Simulation summary

| Crystal | Space group | Method | Result |
|---|---|---|---|
| Be1 S4 Zn3 | P$\bar{4}$3m, #215 | TASK | computed band gap 4.52 eV |
| Pb4 Sn1 Te5 | R$\bar{3}$m, #166 | PET-MAD-S 1.6 (machine-learned potential) | average volume per atom 34.6 A^3/atom |